harmonic transition-state theory on r2SCAN+rVV10//rev-vdW-DF2 gives the decomposition of surface-bound Si2H6 to surface-bound SiH3SiH2 and H on Ru(0001) with 5.9 coadsorbed O atoms per nm² (1.02 nm² of surface per periodic cell) (remark: the same calculation in rev-vdW-DF2 missed its lab check on clean surfaces' barriers) a log10 of the reactive sticking coefficient at 300 °C, neglecting site blocking by the layer of 0.0. harmonic transition-state theory on rev-vdW-DF2 predicts that the reaction Rh(C2H4)2(Cp)* → Rh(cyclo[CCHCHCHCH])(C2H4)2* + H* on Rh(111) precovered with 3.8 NH per nm² (1.57 nm² of surface per periodic cell) (remark: this method missed its lab check on clean surfaces' barriers; any barrier to entering the layer is left out; may be too fast, as any rise to the separated fragments isn't counted) has a log10 of the reactive sticking coefficient at 300 °C, neglecting site blocking by the layer of -1.0. harmonic transition-state theory on RPBE//rev-vdW-DF2 predicts that the decomposition of surface-bound HCOOH to surface-bound HCOO and H on Mo(110) with 5.3 coadsorbed Cl atoms per nm² (1.12 nm² of surface per periodic cell) (remark: the barrier may be too high, as the path starts above the reactants' lowest state; the layer rearranges into a higher form than its reference, and a lower one may exist; any barrier to entering the layer is left out) has a log10 of the reactive sticking coefficient at 300 °C, neglecting site blocking by the layer of -6.2.